{"compound": "chlorine-terminated Si(001)-2×1 surface with SB steps in the rebonded configuration", "system": "reaction SiH4(g) + Cl* → SiH3* + HCl(g) (exchange with a surface group; the two bonds swap partners) at a surface Si atom that is rebonded to a step, 4.73 nm² simulation cell", "method": "r²SCAN+rVV10", "d(Si–Si) at the TS (bond formed) [Å]": 2.57, "d(H–Cl) at the TS (bond formed) [Å]": 1.83, "d(Si–H) at the TS (bond cleaved) [Å]": 1.74, "d(Si–Cl) at the TS (bond cleaved) [Å]": 2.90, "lower bound on the TS imaginary frequency [cm-1]": 554}
{"compound": "clean silicon (001) 2×1 surface with one germanium atom just beneath the site", "system": "reaction SiH3CH3(g) → SiH2CH3* + H* (dissociative adsorption) at the two atoms of one dimer (bare Si and bare Si), 2.36 nm² simulation cell", "method": "r²SCAN+rVV10", "d(Si–Si) at the TS (bond formed) [Å]": 2.81, "d(H–Si) at the TS (bond formed) [Å]": 1.58, "d(Si–H) at the TS (bond cleaved) [Å]": 1.77, "lower bound on the TS imaginary frequency [cm-1]": 173}